Calculated properties

We ran r2SCAN on Ta4BeGa (P4/mcc) and found that its d component of the Ta-projected density of states at EF is 0.636 per eV per Ta atom.